## bare GaN(10-10) following fluorine adsorption, 18.3 × 10¹⁴ cm⁻² F added, surface unit cell of 0.99 nm²
r²SCAN+rVV10 results
remark: a rebuilt layer, which a real surface needn't reach; from a provisional projection
arithmetic mean of the F-Ga ICOHP over added F atoms bonded to 2 Ga: -4.38 eV
avg. F-Ga bond order from ICOBI, added F on 2 Ga: 0.38